Simulation summary

Formula	Case	Theory	Transition-state Ru–C bond length for the bond being broken [angstrom]	Magnitude of the imaginary vibrational wavenumber at the saddle point, slab kept rigid [cm^-1]	net atomic Bader charges summed over the adsorbate in the transition state [e]	ZPE correction to Ea,fwd [eV]
the reaction RuO(chd)* → RuO* + chd* on Ru(10-15)	chd: 1,3-cyclohexadiene	rev-vdW-DF2	3.35	101	-0.89	0.01
the reaction Ru(tmm)(CO)2* → Ru(CO)2* + tmm* on Al-terminated RuAl(100)	tmm: trimethylenemethane	rev-vdW-DF2	2.85	44	-3.15	-0.03
reaction Ru(dmbd)(CO)2* → Ru(dmbd)(CO)* + CO* on Ru/Si-terminated CsCl-type RuSi(110)	dmbd: 2,3-dimethylbutadiene	rev-vdW-DF2	2.42	105	-0.42	-0.01